First-principles data

BaCuSn3 in I4mm, #107; GGA-PBE; mass per unit volume 6.71 g cm⁻³; energy relative to competing phases -20 meV/atom; cohesion energy 3.38 eV per atom; total density of states (TDOS) at E_F 0.29 per eV per atom
Nb6RhAu in Pm-3, #200; GGA-PBE; mass per unit volume 10.13 g cm⁻³; energy relative to competing phases -2 meV/atom; cohesion energy 6.54 eV per atom; total density of states (TDOS) at E_F 0.94 per eV per atom
MnPtGa in F-43m; r²SCAN; mass per unit volume 10.01 g cm⁻³; cohesion energy 4.47 eV per atom; total density of states (TDOS) at E_F 0.427 per eV per atom
Mn2OSe in P-4m2, #115; r²SCAN; mass per unit volume 4.96 g cm⁻³; cohesion energy 4.33 eV per atom
Ho2Cu4Ge3Si in P4mm, #99; r²SCAN; mass per unit volume 8.50 g cm⁻³; energy relative to competing phases -1 meV/atom; total density of states (TDOS) at E_F 0.20 per eV per atom
LiCa2Mg in Pm-3m; r²SCAN; mass per unit volume 1.45 g cm⁻³; energy relative to competing phases 19 meV/atom; cohesion energy 1.90 eV per atom; total density of states (TDOS) at E_F 0.85 per eV per atom
Ti2CuAg in Pmma, #51; optB86b-vdW; mass per unit volume 7.08 g cm⁻³; energy relative to competing phases 63 meV/atom; total density of states (TDOS) at E_F 0.42 per eV per atom
CrSbF8 in C2/m, #12; r²SCAN+U; mass per unit volume 3.52 g cm⁻³; energy relative to competing phases 0 meV/atom
KLaO2 in P63/mmc, #194, spin-restricted; r²SCAN; mass per unit volume 4.86 g cm⁻³; cohesion energy 5.35 eV per atom [measured: KLaO2 (α-NaFeO2 type, R-3m): density = 4.72 g/cm³ (X-ray density)]
LiScIn2Cl6 in Fm-3m; r²SCAN+rVV10; mass per unit volume 3.36 g cm⁻³; energy relative to competing phases 5 meV/atom; cohesion energy 3.74 eV per atom
LiTiRhAs in F-43m, #216; r²SCAN; mass per unit volume 6.89 g cm⁻³; cohesion energy 4.22 eV per atom; total density of states (TDOS) at E_F 0.545 per eV per atom
rocksalt NaH; r²SCAN; mass per unit volume 1.45 g cm⁻³; energy relative to competing phases -288 meV/atom; cohesion energy 1.99 eV per atom [measured: density = 1.396 g/cm³ (rock-salt), cohesive energy = 91.8 kcal/mol (298 K)]